First-principles data

Within PBE+D3(BJ), orthorhombic ordered Ta0.75Nb0.25S2 [Pmm2] is found to have an a-axis lattice constant of 3.299 Å, a lattice parameter b of 11.69 Å and a c of 5.723 Å.
cubic perovskite F3KMg was studied in PBE, where its a-axis lattice constant equals 4.046 Å, its density equals 3.018 g/cc, its avg. NN distance rNN equals 2.191 Å and its Mg–neighbour distance averaged over the 6 closest atoms equals 2.023 Å. When F3KMg (Pm-3m) is measured, a = 3.973 Å (perovskite, pseudocubic one-formula cell) and the density is 3.15 g/cm³ (perovskite).
I on the Se site (site 3 of 4) in trigonal Bi5SbSe4Te5 [P3m1] (8.33% I doping) was studied in r2SCAN+D3(BJ), where its a-axis lattice constant equals 4.315 Å, its c equals 30.18 Å, its avg. dopant–NN distance (3 neighbors) equals 3.222 Å and its change in average atomic volume equals 2.031 %.
Within PBEsol, MgZn3O4 [Pm] is found to have an a-axis lattice constant of 5.565 Å, a lattice parameter b of 3.236 Å and a c of 10.70 Å.
Within LDA, Cu on the Ni site (site 1 of 2) in monoclinic Li3Ni2O8Ti2 [C2/m] (substitution level 1/4) is found to have an a-axis lattice constant of 9.802 Å, a lattice parameter b of 5.775 Å, a c of 5.774 Å, an avg. dopant–NN distance (6 neighbors) of 2.054 Å and a change in average atomic volume of 0.644 %.
MoReS2Se2 [Cm] was studied in PBE+D3(BJ), where its a-axis lattice constant equals 12.48 Å, its lattice parameter b equals 3.167 Å, its c equals 5.549 Å, its density equals 7.724 g/cc, its avg. NN distance rNN equals 2.426 Å and its ∠(a, c) of the conventional cell equals 98.67 degrees.
Within PBE+D3(BJ), Sb on the Se site (site 2 of 3) in trigonal NbSe3TeW [P3m1] (substitution level 1/12) is found to have an a-axis lattice constant of 3.353 Å, a c of 13.32 Å, an avg. dopant–NN distance (3 neighbors) of 2.850 Å and a change in average atomic volume of 0.131 %.
Within PBEsol, zinc-blende CdSe [F-43m] is found to have an a-axis lattice constant of 6.073 Å. In the lab, it shows a = 6.052 Å (cubic).
Within PBEsol, N on the O site (3-fold site) in α-MnO4S (12.5% N doping) is found to have an a-axis lattice constant of 5.275 Å, a lattice parameter b of 7.922 Å, a c of 6.556 Å, a mean shortest interatomic distance from the doping site of 1.546 Å and a change in average atomic volume of -5.222 %.
Within PBEsol, Zn substituting for Fe in L12 Ni3Fe [Pm-3m] (12.5% Zn) is found to have an a-axis lattice constant of 3.489 Å, an avg. dopant–NN distance (12 neighbors) of 2.494 Å and a change in average atomic volume of 0.183 %.
Within PBEsol, IrPtO4 [Cmmm] is found to have an a-axis lattice constant of 6.348 Å, a lattice parameter b of 6.385 Å and a c of 3.187 Å.
Within r2SCAN, N on the C site (site 1 of 3) in rhombohedral C5HfTa4 [R-3m] (20% N doping) is found to have an a-axis lattice constant of 3.179 Å, a c of 38.72 Å, an avg. dopant–NN distance (6 neighbors) of 2.284 Å and a change in average atomic volume of -0.484 %.